crystal, method, remark, Em of the W interstitial/interstitialcy along [1-10] [eV], Em of the W interstitial/interstitialcy along [33-2] [eV]
W diffusion along the Σ11 (113)[1-10] symmetric tilt grain boundary in bcc Mo, DFT (r2SCAN), this method missed its lab check, 1.18, 1.43